Calculated properties

ordered SrSe<sub>0.75</sub>S<sub>0.25</sub> (R-3m) by r2SCAN+rVV10 → density 4.35 g/cm³, energy above competing phases 4 meV/atom, cohesive energy 4.78 eV/atom
SnAu<sub>3</sub>P<sub>7</sub> (P2<sub>1</sub>/m) by r2SCAN with spin-orbit coupling → inversion energy by r2SCAN (negative if inverted) 0.71 eV
TiAg3 (P4/nmm) by r²SCAN → formation energy -0.03 eV/atom
AgK<sub>2</sub>As (Cmcm) by r2SCANh → calculated least direct gap 2.08 eV, calculated band gap with spin-orbit coupling 1.93 eV, density 3.64 g/cm³, energy above competing phases -39 meV/atom
AlIn<sub>2</sub>Sb<sub>3</sub> (I-4m2), interstitial Fe atom by the study of a defect (r2SCAN+rVV10, against HSE06's band edges) → defect's formation energy in mid-gap, under the growth that favours it 2.33 eV, interstitial's formation energy in mid-gap, from its element 2.24 eV
Mn4Co8Ga3Si (Pm-3m) by r²SCAN → bulk modulus 206 GPa
SnInLiO<sub>4</sub> (P4<sub>1</sub>22) by r2SCAN+rVV10 → net magnetic moment 0.00 μB/atom
ThCeCN (R3m) by r²SCAN (remark: the magnetic order is undecided) → largest atomic moment 0.45 μB, magnetisation 0.00 T, size of the spin polarisation at Fermi level 0.00 %, lead of parallel spins over the best other order -1 meV per magnetic atom
(211)-oriented ordered In<sub>0.75</sub>Ga<sub>0.25</sub>Sb surface (I-42m) by r2SCAN+rVV10 → surface energy 0.66 J/m2
Sr<sub>3</sub>Ge<sub>2</sub>O<sub>7</sub> (P2<sub>1</sub>/m) by r2SCAN+rVV10 → formation energy -2.58 eV/atom
ScCo (Pm-3m) by r²SCAN → shear modulus 67 GPa, Young's modulus 165 GPa
Rh<sub>3</sub>ScSb (I4mm) by r²SCAN → formation energy -0.52 eV/atom